Simulation summary

With r2SCAN on PBEsol geometries, we obtain for the amorphous phase of Rh50Ti50 (melt-quenched) (remark: a learned potential made the glass) a rough share of the projected density of states at the Fermi level (on Rh) of 38 % and a rough share of the projected density of states at the Fermi level (on Ti) of 62 %.
Calculations on randomly distributed substitutional Re on Cu sites in copper dialuminide [I4/mcm, No. 140] (11.9 per 100 lattice sites, or 36% of the Cu sites) with r2SCAN on PBEsol geometries (remark: not fully relaxed) yield a rough share of the projected density of states at the Fermi level (on Cu) of 25 %, a rough share of the projected density of states at the Fermi level (on Al) of 29 % and a rough share of the projected density of states at the Fermi level (on Re) of 46 %.
Calculations on randomly distributed substitutional Zr on Al sites in nickel monoaluminide [Pm-3m, No. 221] (2.8 per 100 lattice sites, or 6% of the Al sites) with r2SCAN on PBEsol geometries yield a rough share of the projected density of states at the Fermi level (on Ni) of 88 %, a rough share of the projected density of states at the Fermi level (on Al) of 8 % and a rough share of the projected density of states at the Fermi level (on Zr) of 4 %.